With DFT (LDA), we obtain for AlB2-type PuB₂ (P6/mmm, #191) (+3% axial strain in the [0001] direction) (remark: not the ground state) a magnetic moment of 1.15 μB per atom. With DFT (r2SCAN), we obtain for hexagonal MoVS₂Se₂ (P6̄m2, #187) a magnetic moment of 0.16 μB per atom. With r²SCAN-L, we obtain for tetragonal MnFePd₂ (I4/mmm, #139) (remark: not the ground state) a magnetic moment of 1.98 μB per atom. Calculations on triclinic C₃₀H₁₆N₉ (P1̄, #2) (pressure: 2 GPa) with rVV10 yield a magnetic moment of 0.00 μB per atom. Calculations on Hf2MnSe3S3 (Cm) (on the lattice of Ti2MnSe3S3) with DFT (LDA) yield a magnetic moment of 0.31 μB per atom. With DFT (LDA), we obtain for monoclinic Na₂ScCrSe₄ (P2/m, #10) (up-up-down spin configuration) a magnetic moment of 0.12 μB per atom. With rev-vdW-DF2, we obtain for tetragonal WCo₄ (I4/m, #87) a magnetic moment of 0.72 μB per atom. Calculations on MnCoPd2Ni2 (P2/m) (+1.5% uniaxial strain along [010], other dimensions held) with DFT (PBEsol) yield a magnetic moment of 1.18 μB per atom. With TASK, we obtain for monoclinic Co₂Cu₃Ni₃ (Pm, #6) a magnetic moment of 0.69 μB per atom. With rev-vdW-DF2, we obtain for monoclinic TiVPtS₆ (Cm, #8) (ε_biax = -3% in the (010) plane, all other strains zero) a magnetic moment of 0.11 μB per atom. Calculations on Fe2Mg2OTe3 (P-4m2) (spins 90° spiral) with DFT (PBEsol) yield a magnetic moment of 0.00 μB per atom. With optB86b-vdW, we obtain for tetragonal CoNi₅ (P4/mmm, #123) a magnetic moment of 0.77 μB per atom.